Simulation summary

Task: estimate the r2SCAN shifted to the HSE06 gap result for trigonal RbNbMoO₆ (space group #143).
Answer: absorption threshold for vertical transitions at α = 1 μm⁻¹ 4.71 eV, calculated absorption edge offset above Eg 0.08 eV, absorption threshold for vertical transitions at α = 10 μm⁻¹ 4.77 eV, absorption coefficient at 589 nm from direct transitions 0.00 per μm and theoretical maximum power conversion efficiency of a 0.5 μm thick solar cell from direct absorption 0.0 %